We ran r²SCAN+U on Pu<sub>2</sub>Si<sub>2</sub>O<sub>7</sub> (C2/m) and found that its sizes of spin moments (with spin-orbit coupling, Pu) is 4.28 μB.